Calculated properties

## diffusion of the Si vacancy along the coincidence interface of tetragonal MoSi2(110) with bcc Ta(110), matched at 3:7 surface cells, rotated by 24.7°, Ta strained by 1.4% and -3.1%
PBEsol results
remark: the same calculation in r2SCAN missed its lab check; an idealized interface
segregation energy referenced to the identical defect in bulk MoSi2 (negative values favor segregation): -0.14 eV